First-principles data

At the HSEsol level, the calcium lanthanum nickel oxide Ca2La2NiO7 (Pc) shows a ΔE_f of -2.78 eV per atom.

According to r2SCAN+U, CoVO4 (Cmcm) (element: O) has a surface oxygen vacancy formation energy of 0.39 eV.

According to r2SCAN+rVV10, the copper thorium telluride Cu2ThTe3 (Cmcm) has a density ρ of 7.95 g/cm³, a decomposition energy (negative if stable) of 43 meV atom⁻¹, an E_coh of 4.41 eV per atom and a density of states at the Fermi energy of 0.06 per eV per atom.

At the r2SCAN level, the (2-1-13) surface of Ni3IrSe8 (R-3) shows a surface energy γ of 0.53 J m-2.

According to r2SCAN+rVV10, InTeI (Pmn21) has a bulk modulus B of 17 GPa.

According to r2SCAN+rVV10, MgSnS2 (R-3m) has a net magnetic moment μ of 0.00 μB/atom.

According to r2SCAN+rVV10, Cs7CaTe5F23 (P-1) has a ΔE_f of -2.59 eV per atom.

At the r2SCAN level, the manganese titanium nitride MnTiN2 (P4/mmm) shows a calculated energy gap of 0.00 eV.

At the r2SCAN+rVV10, against HSE06's band edges level, P on S's site in RbTm5S8 (C2/m) (remark: 4f levels left out) shows a depth of the deepest CTL from the closest band edge of 1.21 eV and a dopant acceptor level above the VBM of 1.21 eV.

At the the study of doping limits (r2SCAN, against HSE06's band edges) level, the rubidium bismuth oxide RbBiO2 (C2/c) shows a p-type pinning energy relative to the VBM of 0.33 eV.

At the r2SCAN+rVV10 level, a (1 1 0)-oriented surface of half-Heusler ScNiSb (F-43m) (no spin) shows a surface energy γ of 1.73 J m-2.

At the LDA level, Ga3Sn4Sb3O20 (Cmm2) shows a volume per atom of 11.1 A^3/atom.

According to HSE06, the scandium indium selenide ScInSe2 (R-3m) has a calculated minimum direct band gap of 1.46 eV.

At the RPBE level, a (10-10)-oriented surface of K2MgAu9 intermetallic (P-6m2) (remark: on the KAu side of (10−10), next to Au, K and Mg) shows a ΔE‡(O2* dissociation, RPBE) of 0.10 eV and an E_ads(dissociated O2, adjacent fragments, RPBE) of -2.61 eV.

According to r2SCAN, NdIrIn intermetallic (P-62m) (remark: 4f moments left out) has a net magnetic moment μ of 0.00 μB/atom.

According to r2SCAN, a (0 1 2)-oriented surface of MoNiPd intermetallic (Pmmn) (no spin) has a surface energy γ of 2.40 J m-2.